Computed values

When the surface reaction cyclo[CH(SiI)CHCHCHCH](ads) → Cp(ads) + SiI(ads) on Si-terminated hexagonal MoSi2(10-11) is calculated with harmonic transition-state theory on RPBE//rev-vdW-DF2 (remark: the surface itself rearranges), the log10 of the forward rate constant in s⁻¹ at 200 °C is 3.7, the log10 of the forward rate constant in s⁻¹ at 300 °C is 5.4, the log10 of the forward rate constant in s⁻¹ at 400 °C is 6.6 and the log10 of the reverse reaction rate per site in s⁻¹ at unit coverages and 300 °C is 5.4.
We ran LAK on r²SCAN geometries on an O atom (bonded to 3 Ga; 2.73 Å from the defect) at an O vacancy holding one H (charge +1; as H on metal; the missing O was bonded to 3 Ga; nearest metals Ga at 1.8 Å, Ga at 2.0 Å, Ga at 2.0 Å, Zn at 3.2 Å and Ga at 3.4 Å) in amorphous GaZnO_x (Ga/Zn = 5/1) (remark: such values missed their lab check; a learned potential made the glass; includes a lasting rearrangement of the glass) and found that its C_Q(¹⁷O) is 5.42 MHz.